First-principles data

Within vdW-DF-cx, an ultrathin sheet of MoReS$_2$Se$_2$ (No. 8) (2-layer slab) (remark: doubtful) is found to have a vacuum work function of 4.64 eV.